## cubic ZrAuCuIn (F4̄3m)
rSCAN results
mean density of states in a window of roughly ±0.2 eV centred on E_F: 0.347 states/eV per atom
avg. Fermi velocity v_F: 6.731 10⁵ m/s

## cubic Nb₂VMo (Fm3̄m)
AM05 results
lowest ω_opt(Γ) (< 0 if imaginary): 213.7 cm⁻¹

## rhombohedral BaMgPdCd (R3m)
RPA@r²SCAN results
E_form: -0.43 eV/atom

## tetragonal VMo₂ (I4/mmm)
r²SCAN results
cell volume per atom: 14.8 Å^3/atom